Simulation summary

With RPBE+D4, we obtain for hydrogen diffusion in the Rh lattice (remark: the same calculation in r2SCAN missed its lab check) an E(substitutional H) − E(most stable H state there) of 2.14 eV and an excess energy of H on an interstitial site over the most favorable H configuration there of 0.00 eV. With optB88-vdW on rev-vdW-DF2 geometries, we obtain for an ordered monolayer of the carboxylic acid C12H25NO2 (R-COOH → RCOO* + ½ H2, R = 11-aminoundecyl) on unmodified ruthenium (0001) (5.29 molecules/nm², 1 per cell) (remark: this kind of calculation missed its lab check; such changes were mostly too negative; noisy by about 0.05 eV) a work function shift relative to the uncoated surface of -2.18 eV. Calculations on interstitial molecular O2 in amorphous In-Ga-Zn-O with In:Ga:Zn of 1:3:6 with DD-PBE0 (remark: a learned potential made the glass; not checked against measurements; only 4 of 8 sites gave a value; it may sooner change its charge at most sites; a lower hop is often missed; one hop doesn't show how mobile it is; the sites that gave a value needn't be typical) yield a SD of the minimum one-step O2 hopping barrier across sites bordering voids (charge state 0) of 0.97 eV. With HSE06 (partly with r²SCAN force constants) + T-matrix, we obtain for S_O in MgO (Fm-3m) (charge state q = 0) (remark: not checked against measurements) a lowest resonance frequency of phonon scattering from scattering phase shifts, sharp and broad resonances alike of 6.9 THz. Calculations on the reaction As-As + HF → As-F + H-As of one molecule with one As-As bond in As2Se3 in non-crystalline form (at one 2.57 Å bond picked for a low product, with the attacked As bonded to 2 Se and 1 As, and the leaving As to 2 Se and 1 As at angles of 97° and 98° to the bond, at the transition state) with r²SCAN+rVV10 (remark: a learned potential made the glass; other bonds change too; a higher saddle may lie on the way) yield a Bader charge on As at the site of attack of 0.46 e, a net Bader charge on the departing As of 0.39 e, a net atomic charge of the molecule's F from Bader analysis of -0.72 e and a Bader charge on the transferred H atom of 0.17 e. With r²SCAN, we obtain for an O atom (neighbours Ga at 1.82 Å (which has 4 O), Ga at 1.84 Å (5 O), Ga at 2.34 Å (4 O); 2.8 Å from the defect) at an O vacancy (charge 0; the missing O was bonded to 3 Ga; nearest metals Ga at 1.7 Å, Ga at 1.7 Å, Ga at 2.1 Å, Ga at 3.1 Å and Ga at 3.2 Å) in am-Ga2O3 (remark: not checked against measurements; a learned potential made the glass; with the core hole its sign may differ) an O 1s binding energy shift in the initial-state approximation, relative to the O mean in the pristine film of -0.52 eV and an initial-state O 1s core-level binding energy shift relative to the same atom in the defect-free structure of -0.47 eV. With r²SCAN molecular dynamics, we obtain for one impact of a neutral 25 eV Ar atom on Cl-terminated Ge(100)-(2×1) (one Cl per dimer atom) (normal-incidence trajectory, lateral offset 0.71 Å from Ge (2.6 Å below top) and 1.29 Å from Ge (4.0 Å below top), T = 0 K) (remark: one trajectory, not a mean) a residual kinetic energy of the retained atoms when the run ends at 495 fs of 6.50 eV, a final ΔE_pot (t = 495 fs) of 10.92 eV and a final energy loss to the surrounding solid through damping after 495 fs of 4.32 eV. Calculations on an ordered monolayer of the carboxylic acid C19H38O2 (R-COOH → RCOO* + ½ H2, R = octadecyl) on bare RuAl(110) with r²SCAN+rVV10 on rev-vdW-DF2 geometries (remark: this kind of calculation missed its lab check; r2SCAN+rVV10's magnetism here may be an artefact) yield a most favourable monolayer density in terms of energy per molecule (of 3.19, 3.99 and 5.32) of 5.32 molecules/nm². Calculations on an O atom (in C9H21O3Ti; bonded to C and Ti, and to Zn of the surface) of the adsorbed product of the step O-H* + Ti(OiPr)4 → O-Ti(OiPr)3* + iPrOH on hydroxylated wz-ZnO(0001) (5.6 μ-OH nm⁻²) (θ = 0.92 nm⁻²) with HSE06 ΔSCF on r²SCAN+rVV10 geometries (remark: its lab check passed, but had no case like this; the slab has an unscreened polarization field; the slab's own field lowers the top's lines by roughly 0.2 eV against the substrate's; the product may have lower forms) yield an O 1s binding energy (referenced to the vacuum level of the adsorbate-free surface, calibrated to one measured line) of 534.09 eV and a ΔEB(O 1s) relative to the substrate line of 0.98 eV. Calculations on SiH3CH3(a) → SiH2CH3(a) + H(a) on Si-terminated CoSi2(111) predosed to a coverage of 9.9 Cl atoms/nm² (simulation cell of 1.12 nm² in the surface plane) with harmonic transition-state theory on RPBE//rev-vdW-DF2 (remark: the surface itself rearranges; the layer has a lower arrangement that the search missed; the layer rearranges into a higher form than its reference, and a lower one may exist; may include a further rebuilding of the surface; the reactant is unbound in this method, so this means little) yield a log10 kf(200 °C) in s⁻¹ of -24.3, a log10 kf(300 °C) in s⁻¹ of -18.2 and a log10 kf(400 °C) in s⁻¹ of -13.9. Calculations on Na_Al in Al4Sb3As (P-43m) (ordered alloy) with G0W0 from r²SCAN + r²SCAN+rVV10 relaxation energies (remark: spin-orbit coupling matters here, and is left out; not converged with the cell's size; not checked against measurements) yield a (-/2-) level relative to the valence band maximum of 0.74 eV. Calculations on Ti on Ge's site in Ge4Se3S (P-1) (an ordered alloy, on the 2i site with 1 S + 2 Se neighbours at a mean 2.53 Å) with DD-RSH-CAM yield a d_min(Ti–S), q = +1 of 2.40 Å, an off-center displacement of Ti (charge state +1) of 0.53 Å, a d_min(Ti–S), q = 0 of 2.54 Å and an off-center displacement of Ti (charge state 0) of 0.53 Å. With PBE0-D3(BJ)//ωB97X-D3(BJ), we obtain for an intermediate in the gas-phase ligand metathesis Co(CH2CHCH2)(CO)3 + SiCl4 → CoCl(CO)3 + SiCl3CH2CHCH2 (singlet, containing the reactant's Co–C bond and the product's Co–Cl bond but no other reacting bond) (remark: not checked against measurements) a H − H(separated reactants) at 298 K of 126.2 kJ mol⁻¹. With r²SCAN on HSE06 geometries, we obtain for Cu_Ga in cubic GaP (charge -1, spin 1/2, about C1 symmetry, nucleus: Ga with 4 P at 2.36 to 2.38 Å, 3.75 Å from the atom with the most spin, mean of 2 alike) (remark: the isotropic part lacks core polarization; in a test radical the isotropic part was over 25% off the all-electron value) an isotropic hf interaction constant a of ⁶⁹Ga of 24.2 MHz and a b(⁶⁹Ga) (axial hf term, A∥ = a + 2b) of 6.13 MHz. With HSE06 on r²SCAN geometries, we obtain for a Ga atom (bonded to 4 O; 2.71 Å from the defect) at interstitial H (charge -1; as H on metal; nearest metals Zn at 1.7 Å, Zn at 1.7 Å, Zn at 2.6 Å, Ga at 2.7 Å and Zn at 2.7 Å) in a-GaZnO (Ga:Zn = 1:2) (remark: such values missed their lab check; a learned potential made the glass; usually not the lowest form at this charge) a ⁷¹Ga QCC (C_Q) of 17.2 MHz. Calculations on Pca2₁ ZrO2 with 6.25% Lu on cation sites, compensated by vacancies on 1.56% of O sites ((001) film, equibiaxial strain -2%, one SQS realization (Zr30Lu2O63), lowest unconstrained path found for polarization switching in 32 f.u.) with r²SCAN+rVV10 yield a volume per cation site at the transition state of 33.19 Å³ and a computed band gap (at the transition state) of 4.2 eV. Calculations on the aqueous-phase conversion of [WO2(C2HO4)(C2O4)(H2O)]⁻ to [WO(C2HO4)(C2O4)2(H2O)]⁻ by C2H2O4 with release of H2O (ligand, in any protonation state: oxalate) with ωB97M-V/SMD//B3LYP-D4 with no outer waters (remark: not checked against measurements, and ωB97M-V/SMD's mean absolute error on binding constants is 9.3 log units) yield a log10(Keq) at T = 25 °C of -3.1 and a standard Gibbs energy of reaction (ΔrG°) at 25 °C of 17.6 kJ mol⁻¹. With r²SCAN, we obtain for Ru substituting for Ti at the coincidence interface of C54 TiSi2(001) with Ta-terminated WC-type TaN(0001) (one solute atom per 1.38 nm², matched at 7:19 surface cells, rotated by 4.2°, TaN strained by -1.2% and -1.8%, with a the shortest axis and c the longest) (remark: this method missed its lab check; an idealized interface, with no sites tried inside the TaN; the host has moments that may be an artifact; the conductor would break within itself first) a change in Griffith work of interfacial separation per solute atom (Rice-Wang, negative if embrittling), solute on the TaN fracture surface of 1.28 eV and a ΔW_sep (solute on the TaN fracture surface) of 0.15 J/m². Calculations on a surface Al atom (bonded to 3 N, and to S of the adsorbate; 1.8 Å below the adsorbate-free surface's top heavy atom) beside intact adsorbed EtSH on AlN (0001) face with adsorbed fluorine (F/top-layer Al atomic ratio = 0.75) (θ = 1.00 nm⁻²) with PBEsol ΔSCF on r²SCAN+rVV10 geometries (remark: its lab check passed, but had no case like this; the slab has an unscreened polarization field; the slab's own field lowers the top's lines by roughly 0.55 eV against the substrate's; a bond of the surface opens) yield a ΔEB(Al 2p3/2) relative to the substrate line of 0.03 eV. Calculations on the reaction O-GaMe2* + iPrOH → O-GaMe(OiPr)* + CH4 (co-reactant's ligand exchange; following O-H* + GaMe3 → O-GaMe2* + CH4; the grafted Ga is bonded to one O and one OH of the surface) on α-cristobalite SiO2(101) surface with 4.9 single silanol groups/nm² (periodic cell with a 1.63 nm² cross section) with HSE06-D3(BJ)//r²SCAN+rVV10 with a ωB97M-V cluster correction (remark: r2SCAN+rVV10 missed its lab check on barriers) yield a barrier height ΔE‡ referenced to the adsorbed reactant state of 1.39 eV, a saddle-point energy relative to the reactant asymptote of 0.42 eV and an activation barrier for the reverse reaction, starting from the adsorbed products of 1.32 eV. With PBEsol, we obtain for AlN (wurtzite), Li content 8.33% and P content 8.33% of cation sites (σ = 0, Al40Li4P4N48 SQS (one configuration), homogeneous P reversal, wurtzite → h-BN-like → inverted wurtzite) (remark: the same calculation in r2SCAN+rVV10 missed its lab check; real films switch at far lower fields) an intrinsic coercive field from the maximum slope of the switching path, forward of 19.6 MV/cm and a backward intrinsic coercive field (maximum-slope estimate from the switching path) of 19.0 MV/cm. With r²SCAN, we obtain for the Mg-C pair (Mg on Mo's site and interstitial C) in Mo (Im-3m) (108-site supercell, 2.24 Å apart, sharing 4 host neighbours, C beside 5 Mo) a minimum C-Mo distance of 1.94 Å. Calculations on 2H-MoTe2 (space group P63/mmc) with Br replacing 2.08% of the Te atoms (5.4×10²⁰ cm⁻³) (bulk layered crystal, periodic array of neutral dopants, at the undoped r2SCAN+rVV10 lattice, a competing form, site symmetry 3m) with r²SCAN+rVV10 (remark: not checked against measurements) yield an energy relative to the preferred form with site symmetry m of 0.04 eV, a mean Br nearest-neighbour bond length of 2.628 Å and a displacement Δr of Br relative to the host lattice site of 0.13 Å. Calculations on La on Sb's site in BiSbTe3 (P2/m) (an ordered alloy) with r²SCAN+rVV10 yield a QTAIM charge of the La atom with the defect in the 0 charge state of 1.69 e. With r²SCAN, we obtain for the v_Ga-Te_As complex in zinc-blende GaAs (F-43m) (N↑ − N↓ equivalent to 2 μB at q = 0 and 1 μB at q = -1) (remark: the carrier changes its orbital on the way; depends on the cell's size; such barriers missed their lab check, and real ones can be far lower) a Marcus-theory energy barrier to electron capture, initial charge 0 of 1.34 eV and a hole capture barrier from Marcus theory (initial charge state -1) of 0.04 eV. Calculations on an O atom (bonded to 2 Ga and 1 Zn; 2.77 Å from the defect) at an O vacancy (charge 0; the missing O was bonded to 2 Ga and 2 Zn; nearest metals Ga at 1.6 Å, Ga at 1.8 Å, Zn at 2.5 Å, Zn at 2.6 Å and Zn at 2.8 Å) in a-GaZnO (Ga:Zn = 2:1) with HSE06 on r²SCAN geometries (remark: such values missed their lab check; a learned potential made the glass) yield an electric quadrupole coupling constant C_Q of the O-17 nucleus of -4.04 MHz. Calculations on the protolytic elimination of HCl from SnCl2 + CH3SH to form Sn(CH3S)Cl in the gas phase with transition-state theory with Eckart tunneling on PW6B95-D3(BJ)//ωB97X-D3(BJ) (remark: the same calculation in ωB97M-V missed its lab check on rates) yield a log10 k at 100 °C (high-pressure limit, k in cm³ molecule⁻¹ s⁻¹) of -16.2, a log10 k at 200 °C (high-pressure limit, k in cm³ molecule⁻¹ s⁻¹) of -15.8, a log10 k at 300 °C (high-pressure limit, k in cm³ molecule⁻¹ s⁻¹) of -15.5 and a log10 k at 400 °C (high-pressure limit, k in cm³ molecule⁻¹ s⁻¹) of -15.3. Calculations on B_Be in bromellite (BeO) (charge +1, C3v symmetry, atom: the defect's B, with 4 O as neighbours) with HSE06 at r²SCAN's lattice yield a highest local vibrational mode (LVM) frequency with only this atom allowed to move of 857 cm-1. With r²SCAN, we obtain for an In atom (bonded to 4 O; 2.79 Å from the defect) at interstitial H (charge -1; as a hydroxyl; nearest metals In at 2.4 Å, In at 2.7 Å, In at 2.8 Å, In at 2.8 Å and Zn at 3.2 Å) in a-InZnO (In:Zn = 5:1) (remark: not checked against measurements; a learned potential made the glass; it may ionize in a larger cell; metals trap two of the electrons, and in HSE06 such forms are almost never as stable as charge +1; includes a lasting rearrangement of the glass; without the cell's charged background, about 0.2 eV higher per unit of positive charge; with the core hole its sign may differ) an In 1s binding energy shift in the initial-state approximation, relative to the In mean in the pristine film of 0.59 eV and an initial-state In 1s core-level binding energy shift relative to the same atom in the defect-free structure of 0.34 eV. With rev-vdW-DF2, we obtain for an ordered monolayer of the carboxylic acid C13H26O2 (R-COOH → RCOO* + ½ H2, R = dodecyl) on unmodified rhenium (0001) (remark: not checked against measurements; a small difference, which magnifies errors) a ΔE per added molecule (3.81 → 4.36 molecules/nm², ΔE < 0 favorable) of -2.4 eV and a ΔE per added molecule (4.36 → 5.08 molecules/nm², ΔE < 0 favorable) of -2.0 eV. With r²SCAN+rVV10, we obtain for Nb_In in zinc-blende InSb a d_min(Nb–Sb), q = +1 of 2.74 Å, an off-center displacement of Nb (charge state +1) of 0.11 Å, a d_min(Nb–Sb), q = 0 of 2.76 Å and an off-center displacement of Nb (charge state 0) of 0.09 Å. With TASK, we obtain for the (V_O + F) complex near the SiO2/Si0.5Ge0.5(001) interface, Si0.5Ge0.5 relaxed (z = 0.0 Å into amorphous SiO2, with z = 0 at interface 1) (remark: one site in one model; a metastable level in HSE06; its depth differs with its charge; the same calculation in HSE06 missed its lab check) a thermodynamic charge-state transition energy (+1/0) from the valence band top of Si0.5Ge0.5 of 0.04 eV and a thermodynamic charge-state transition energy (0/-1) from the valence band top of Si0.5Ge0.5 of 0.42 eV.